First-principles data

Crystal; System; Theory; Remark; Binding energy (positive if bound) relative to 2 separate atoms of interstitial H 4.3 Å into the amorphous SiO2 (Fermi level at the VBM of amorphous Al2O3) [eV]
O vacancy with 2 added H atoms near the amorphous Al2O3/amorphous SiO2 interface; distance from interface 1 into the amorphous SiO2: 0.5 Å; HSE06; "one site in one model; a lower state of another sort isn't counted; the passivant doesn't stay bonded at the defect; includes a wider rearrangement of the stack; an unsure charge correction; not checked against measurements"; 0.17